{"formula": "orthorhombic TiMoGe2Si2", "sg": "Amm2, orthorhombic", "case": "+2% strain applied along the [001] axis", "xc": "r²SCAN", "cell volume per atom [Å3/atom]": 14.7}
{"formula": "tetragonal MnAu3S4", "sg": "I-42m, tetragonal", "xc": "TM", "cell volume per atom [Å3/atom]": 20.6}
{"formula": "tetragonal RhPt3Zn4", "sg": "P4/mmm, tetragonal", "xc": "GAM", "cell volume per atom [Å3/atom]": 14.5}
{"formula": "monoclinic Ca3Mg3N4", "sg": "C2, monoclinic", "xc": "PBEsol", "cell volume per atom [Å3/atom]": 14.9}